wurtzite-structure AlN with 25% of its cation sites occupied by Nd (fully relaxed, single Al36Nd12N48 SQS) was studied in r2SCAN+rVV10, where its effective coordination number of Al equals 3.9, its mean bond length of Al equals 1.920 Å, its effective coordination number of Nd equals 4.1, its mean bond length of Nd equals 2.316 Å, its effective coordination number of N equals 3.3 and its mean bond length of N equals 1.941 Å.
Within r2SCAN+rVV10, an orthorhombic (Pca2_1) Hf0.5Zr0.5O2(001) ferroelectric capacitor with Mo(110) electrodes at zero bias (8 cation planes thick, ordered alloy, bcc Mo strained to fit the film, abrupt single-domain model, polarization counted from cubic fluorite, with 1 O added for each outermost cation at its top interface, polarized away from the top interface) (remark: the same calculation in HSE06 missed its lab check) is found to have an electron barrier (interface that the polarization points away from) of 1.95 eV, an electron barrier (interface that the polarization points toward) of 1.39 eV, a hole barrier (interface that the polarization points away from) of 2.65 eV and a hole barrier (interface that the polarization points toward) of 3.20 eV.
Within harmonic transition-state theory on rev-vdW-DF2, the reaction Ru(EtCp)2* → Ru(EtCp)* + (EtCp)* on Ru(10-11) (remark: this method missed its lab check on barriers; the saddle is mainly another motion than the bond's breaking) is found to have a log10 of the forward rate constant in s⁻¹ (200 °C) of -0.6, a log10 of the forward rate constant in s⁻¹ (300 °C) of 1.8, a log10 of the forward rate constant in s⁻¹ (400 °C) of 3.6, a log10 of the backward rate constant in s⁻¹ (300 °C, per site at unit coverages) of -24.6 and a log10 of the reaction probability per collision from the gas (300 °C) of -1.0.
CH3C(CH2)OH on Ni/Si-terminated NiSi(111) was studied in RPBE//rev-vdW-DF2 (remark: the same calculation in rev-vdW-DF2 missed its lab check), where its adsorption energy (negative if bound) equals -0.68 eV and its formation energy (against CH4(g), H2O(g) and H2(g)) equals 3.04 eV.
Within DFT-PBEsol, a 5-atom Ir cluster on bare β-Si3N4(0001) (lowest form found, unreacted with the surface) (remark: the same calculation in r2SCAN+rVV10 missed its lab check; the surface is metastable, as it has a lower form; the flat form isn't level) is found to have a binding energy per atom against isolated adatoms (positive if bound) of 0.12 eV, an energy to detach one atom as an isolated adatom of -0.01 eV, an energy per atom relative to the bulk metal of 1.39 eV, a binding energy per atom against free atoms (positive if bound) of 6.98 eV and an energy to split into adsorbed clusters of 3 and 2 atoms of -0.97 eV.
the dissociative attachment process e + TiF2(NH2) → F⁻ + TiF(NH2) in the gas phase was studied in CCSD(T)//ωB97X-D3(BJ) (remark: not checked against measurements), where its thermochemical threshold energy at 0 K equals 3.30 eV.
splitting of Rh(CH2CHCH2)(CO)* into co-products Rh(CH2CHCH2)* and CO* on the (111) face of rhodium was studied in rev-vdW-DF2 (remark: this method missed its lab check; an earlier saddle may be higher), where its activation barrier from the adsorbed reactant equals 0.19 eV.
a pseudomorphic Ta overlayer on Au(111) was studied in RPBE (remark: the same calculation in r2SCAN+rVV10 missed its lab check on wetting), where its energy per atom to add monolayer 1 from the unstrained bulk metal (negative if it wets) equals 1.00 eV, its energy per atom to add monolayer 2 from the unstrained bulk metal equals -0.19 eV, its energy per atom to add monolayer 3 from the unstrained bulk metal equals 0.10 eV, its change in surface energy from the first monolayer, against the bulk metal equals 2.10 J/m², its binding energy per atom of the first monolayer against free atoms (positive if bound) equals 6.47 eV and its energy per atom to bury the first monolayer under the substrate's top layer equals -0.99 eV.
Within ωB97M-V//r2SCAN+rVV10, the ligand transfer F* + Al(CH3)3 → CH3* + AlF(CH3)2, which hands CH3 to a top Mg atom (originally bonded to 5 F) on MgF2(110) (1.58 nm² cell) (remark: not checked against measurements) is found to have an adsorption energy before reaction (negative if bound) of -1.40 eV and a reaction energy (from the separated reactants to the separated products) of 1.38 eV.
C diffusion along the Σ5 (310)[001] symmetric tilt grain boundary in bcc Mo was studied in DFT-r2SCAN (remark: this method missed its lab check), where its migration barrier of the interstitial C (along [001]) equals 1.70 eV and its migration barrier of the interstitial C (along [1-30]) equals 1.70 eV.
Within ωB97M(2) with measured sublimation enthalpies and rev-vdW-DF2's formation energy of the solid, the reaction Ni(iPr-dad)2(g) + 2/3 Si3H8(g) → NiSi2(s) + iPr-dad(g) + CH3CHCH2(g) + CH2CCH2(g) + 2 HCN(g) + 14/3 H2(g) (iPr-dad: 1,4-diisopropyl-1,4-diazabutadiene) (remark: the same calculation in ωB97M-V missed its lab check) is found to have a reaction enthalpy at 298 K of 3.71 eV.
A surface O atom (bonded to Zr, and to Zr of the adsorbate; accepting an H bond from O; 0.4 Å above the adsorbate-free surface's top heavy atom) beside the adsorbed product of the step O-Zr(NEtMe)3* + H2O → O-Zr(NEtMe)2(OH)* + HNEtMe (earlier: Zr(NEtMe)4 binds at O-H and loses NEtMe as HNEtMe) on ZrO2(-111) (monoclinic, hydroxylated, bridging OH at 4.5 nm⁻²) (at a coverage of 0.75/nm²) was studied in HSE06 ΔSCF on r2SCAN+rVV10 geometries (remark: its lab check passed, but had no case like this; the product may have lower forms), where its core-level O 1s binding energy (from the vacuum level of the adsorbate-free surface, calibrated to one measured line) equals 534.43 eV and its core-level O 1s binding-energy shift (relative to the substrate's own line) equals -0.20 eV.
the gas-phase ligand-exchange reaction MoO2Br2 + Al(C2H5)3 → MoO2(C2H5)Br + Al(C2H5)2Br was studied in ωB97X-D3(BJ), where its Mo-Br distance (reacting bond in the first reactant) equals 2.38 Å, its Mo-Br Mayer bond order (reacting bond in the first reactant) equals 1.03, its Hirshfeld charge on the Mo in the first reactant equals 0.83 e, its Al-C distance (reacting bond in the second reactant) equals 1.96 Å, its Al-C Mayer bond order (reacting bond in the second reactant) equals 1.03 and its Hirshfeld charge on the Al in the second reactant equals 0.57 e.
Within r2SCAN+rVV10//rev-vdW-DF2, splitting of CH3CH* into co-products CH3* and CH* on the (111) face of nickel (remark: not checked against measurements) is found to have a reaction energy (each species adsorbed separately) of -0.09 eV.
A surface Si atom (bonded to 2 Si and 4 Ti, and to Zr of the adsorbate; 0.1 Å below the adsorbate-free surface's top heavy atom; one of 2 alike) beside intact adsorbed ZrCl4 on bare C54-TiSi2(001) (coverage 0.64 per nm²) was studied in r2SCAN+rVV10 (remark: the thin slab distorts; the surface is metastable, as it has a lower form; partly dissociated, with a bond stretched by over 18%), where its shortest bond length Si-Si equals 2.43 Å, its longest bond length Si-Si equals 2.62 Å, its shortest bond length Si-Ti equals 2.53 Å, its longest bond length Si-Ti equals 2.79 Å and its bond length Si-Zr (to the adsorbate) equals 2.58 Å.
the reaction Al(CH3CH(CH2)CH3)* → Al* + CH3CH(CH2)CH3* on Al-terminated γ-TiAl(110) was studied in RPBE//rev-vdW-DF2, where its activation barrier from the adsorbed reactant equals 1.33 eV.
Within DFT-r2SCAN, an O atom (bonded to 2 Ga and 1 Zn; 3.71 Å from the defect) at interstitial H (charge +1; as a hydroxyl; nearest metals In at 2.5 Å, Zn at 2.6 Å, In at 2.6 Å, Zn at 2.7 Å and Ga at 2.9 Å) in low-density a-InGaZnO4 model with ρ = 5.53 g·cm⁻³ (remark: not checked against measurements; a learned potential made the glass; includes a lasting rearrangement of the glass; without the cell's charged background, about 0.2 eV higher per unit of positive charge; with the core hole its sign may differ) is found to have an initial-state O 1s binding-energy shift (relative to its element's mean in the defect-free film) of -0.05 eV and an initial-state O 1s binding-energy shift (relative to the same atom without the defect) of -0.05 eV.
an O vacancy near the interface of amorphous HfO2 on amorphous In2O3 (0.7 Å into the amorphous HfO2 from interface 2, total charge +1, reaction: H in the O vacancy → the vacancy + H on a nearby anion) was studied in DFT-r2SCAN (remark: one path at one site in one model; may include a change elsewhere in the stack; only H's modes are counted; not checked against measurements), where its zero-point correction to the forward barrier (with hydrogen) equals -0.078 eV, its zero-point correction to the forward barrier (with deuterium) equals -0.055 eV, its zero-point correction to the reverse barrier (with hydrogen) equals -0.182 eV, its zero-point correction to the reverse barrier (with deuterium) equals -0.129 eV, its zero-point correction to the reaction energy (with hydrogen) equals 0.104 eV and its zero-point correction to the reaction energy (with deuterium) equals 0.074 eV.
Within transition-state theory on HSE06-D3(BJ)//r2SCAN+rVV10 with a ωB97M-V cluster correction, the reaction SiH2Cl2(g) → SiHCl2* + H* (dissociative adsorption) at the two atoms of one dimer (bare Ge and bare Ge) on otherwise H-terminated Ge(001)-(2×1) (surface supercell of 2.56 nm²) (remark: r2SCAN+rVV10 missed its lab check on barriers) is found to have a log10 of the rate of crossing the barrier in s⁻¹ (from the gas at 1 Torr, per free site, 300 °C) of -0.8, a log10 of the rate of crossing the barrier in s⁻¹ (from the gas at 1 Torr, per free site, 400 °C) of -0.5, a log10 of the rate of crossing the barrier in s⁻¹ (from the gas at 1 Torr, per free site, 500 °C) of -0.2, a log10 of the rate constant of crossing the barrier in s⁻¹ (from the adsorbed state, 300 °C) of 5.4, a log10 of the rate constant of crossing the barrier in s⁻¹ (from the adsorbed state, 400 °C) of 6.3 and a log10 of the rate constant of crossing the barrier in s⁻¹ (from the adsorbed state, 500 °C) of 7.0.
Within r2SCAN on r2SCAN+rVV10 geometries, a surface Ru atom (bonded to H, 6 Al and 4 Ru, and to C and B of the adsorbate; 0.1 Å above the adsorbate-free surface's top heavy atom; one of 2 alike) beside intact adsorbed BMe3 on pristine RuAl(110) (at a coverage of 1.00/nm²) is found to have a Bader charge of Ru (ground state) of -1.56 e and a Bader charge of Ru (with the core hole, counting its charge) of -1.42 e.
an isolated Si adatom on Cu(100) was studied in transition-state theory on PBEsol with r2SCAN+rVV10's prefactor (remark: the same calculation in r2SCAN+rVV10 missed its lab check on barriers), where its rate per path of hopping in the easiest direction (25 °C) equals 0.00074 s⁻¹, its rate per path of hopping in the easiest direction (100 °C) equals 1.2 s⁻¹, its rate per path of hopping in the easiest direction (250 °C) equals 5600 s⁻¹ and its rate per path of hopping in the easiest direction (400 °C) equals 600000 s⁻¹.
the gas-phase dissociation Nb(NtBu)F → Nb(NtBu) + F was studied in ωB97M-V//ωB97X-D3(BJ) (remark: not checked against measurements), where its bond dissociation energy at 0 K equals 6.05 eV.
HfCl4 adsorbed on a full inhibitor layer of (dimethylamino)trimethylsilane (bound by SiMe3(NMe2) → SiC5H14N* + ½ H2; 2.0 per nm²) on bare W(110) slab (1.48 nm² slab cell, gas phase at 10 Pa) was studied in transition-state theory on rev-vdW-DF2//r2SCAN+rVV10 (remark: not checked against measurements; it binds more strongly between the inhibitors; with estimated vibrations), where its log10 of the equilibrium fractional coverage by the intact molecule, ignoring reactions (250 °C) equals -10.3.
the first intermediate in the aqueous cleavage of the Si-Si bond of Si(SiH3)(OH)F-SiH3 (a cluster model of silicon) by HF2⁻ (3 further explicit waters, etchant at 1 mol/L, associative path; at this point: adduct) was studied in ωB97M-V/SMD//B3LYP-D4, where its Si-Si Wiberg bond order (bond to the leaving group) equals 0.91, its intrinsic atomic orbital charge on the central Si equals 1.17 e and its intrinsic atomic orbital charge on the leaving Si equals 0.30 e.
the gas-phase reaction HfMe4 + H2O → HfMe3(OH) + CH4 was studied in ωB97M(2)//PBE0-D3(BJ) (remark: not checked against measurements), where its reaction enthalpy at 298 K equals -192.5 kJ/mol.
the gas-phase reaction Si(nPr)(OMe)3 + H2O → Si(OH)(OMe)3 + C3H8 was studied in ωB97M-V//PBE0-D3(BJ) (remark: not checked against measurements; the barrier from the reactants' complex may be much higher), where its activation enthalpy at 298 K (one step, from separated reactants) equals 162.7 kJ/mol, its Gibbs energy of activation at 298 K and 1 bar (one step, from separated reactants) equals 218 kJ/mol, its Gibbs energy of activation at 500 K and 1 bar (one step, from separated reactants) equals 253 kJ/mol and its Gibbs energy of activation at 700 K and 1 bar (one step, from separated reactants) equals 288 kJ/mol.
Si–Si bond breaking by HF attack on Si(SiH3)2(OH)-SiH3 in water (cluster model for Si) (1 further explicit water, etchant at 1 mol/L, associative path) was studied in r2SCAN-D4/SMD//B3LYP-D4 (remark: this method missed its lab check; a lower path may exist), where its Gibbs energy barrier at 25 °C (largest rise from the reactants or any minimum reached first) equals 140.6 kJ/mol and its log10 of the Eyring rate per bond in s⁻¹ (25 °C, 1 mol/L of etchant) equals -11.8.
The reaction Si3H8(g) + H* → Si2H5* + SiH4(g) (exchange with a surface group; the molecule's Si atom gives one of its own H atoms to the leaving group, and takes the surface's) at a surface Si atom on Si(001)-(2×1):H (surface supercell of 2.36 nm²) was studied in ωB97M-V//r2SCAN+rVV10 (remark: not checked against measurements), where its activation barrier (from the adsorbed state) equals 1.65 eV, its transition-state energy (relative to the separated reactants) equals 1.05 eV, its reverse barrier (from the adsorbed products) equals 1.74 eV and its overall barrier (largest rise from any state to a later one, desorption included) equals 1.65 eV.
Within DFT-r2SCAN, an In atom (bonded to 6 O; 3.50 Å from the defect) at an O vacancy (charge 0; the missing O was bonded to 3 In and 1 Ga; nearest metals Ga at 1.6 Å, In at 1.8 Å, In at 2.4 Å, In at 2.7 Å and In at 3.4 Å) in non-crystalline In–Ga–Zn oxide with [In]:[Ga]:[Zn] = 3:1:1 (remark: such values missed their lab check, which had only other elements; a learned potential made the glass) is found to have a quadrupole coupling C_Q of ¹¹⁵In of -249 MHz and a field-gradient asymmetry η of 0.23.
Within transition-state theory on ωB97M-V//r2SCAN+rVV10, the etch step *HfCl3 + *O + HF(g) + HF(g) → *HfCl3-F + *O-H + HF(g) (HF splitting its H-F bond over HfCl3 and O, with a second HF as the proton's relay) on chlorinated monoclinic HfO2(-111) (2.3 terminal + 6.9 bridging Cl nm⁻²) (cell area 1.31 nm²) (remark: not checked against measurements; includes the strain of a crowded layer) is found to have a log10 of the rate constant of crossing the barrier in s⁻¹ (from the adsorbed state, 25 °C) of -7.9, a log10 of the rate constant of crossing the barrier in s⁻¹ (from the adsorbed state, 250 °C) of 0.0 and a log10 of the rate constant of crossing the barrier in s⁻¹ (from the adsorbed state, 600 °C) of 4.1.
the gas-phase dissociation Co(MeCp) → Co + MeCp was studied in r2SCAN-D4//ωB97X-D3(BJ) (remark: not checked against measurements), where its bond dissociation energy at 0 K equals 2.71 eV.
the reaction Ni(Me-amd)* → Ni* + Me-amd* on Al/Ni-terminated NiAl(110) precovered with 4.3 CN per nm² (0.94 nm² cell, Me-amd: N,N'-dimethylacetamidinate) was studied in harmonic transition-state theory on optB88-vdW//rev-vdW-DF2 (remark: the same calculation in rev-vdW-DF2 missed its lab check on clean surfaces' barriers; the surface itself rearranges; the saddle has no imaginary mode on a rigid slab; the layer rearranges into a higher form than its reference, and a lower one may exist; the search may have missed a lower arrangement of the layer), where its log10 of the forward rate constant in s⁻¹ (200 °C) equals 9.9, its log10 of the forward rate constant in s⁻¹ (300 °C) equals 10.3 and its log10 of the forward rate constant in s⁻¹ (400 °C) equals 10.5.